Computed values

compound & case & method & remark & result \\
\hline
clean Si(001)-(2×1) & reaction Si2H6(g) → Si2H5* + H* (dissociative adsorption) at the two atoms of one dimer (bare Si and bare Si), 2.36 nm² surface cell & transition-state theory on RPBE//r2SCAN+rVV10 & r2SCAN+rVV10 missed its lab check on barriers & log10 of the rate in s⁻¹ per unoccupied site for gas-phase reactant at 1 Torr crossing the barrier at 400 °C -1.6; log10 of the rate in s⁻¹ per unoccupied site for gas-phase reactant at 1 Torr crossing the barrier at 600 °C -1.0; log10 of the rate in s⁻¹ per unoccupied site for gas-phase reactant at 1 Torr crossing the barrier at 800 °C -0.5; log10 of the rate in s⁻¹ per unoccupied site for gas-phase reactant at 1 Torr crossing the barrier at 1000 °C -0.2 \\
α-cristobalite SiO2(101) with surface densities of 2.4 × 10^14 cm⁻² OSiMe3 and 2.4 × 10^14 cm⁻² OH & etch step (*O)Si(CH3)3 + HCl(g) → (*O)SiCl(CH3)2 + CH4(g) (HCl replacing CH3), 1.63 nm² surface cell & transition-state theory on RPBE//r2SCAN+rVV10 & r2SCAN+rVV10 missed its lab check on barriers & base-10 logarithm of the forward rate per unoccupied site in s⁻¹, from the gas at 1 Torr, 25 °C -27.8; base-10 logarithm of the forward rate per unoccupied site in s⁻¹, from the gas at 1 Torr, 250 °C -14.9; base-10 logarithm of the forward rate per unoccupied site in s⁻¹, from the gas at 1 Torr, 600 °C -8.0 \\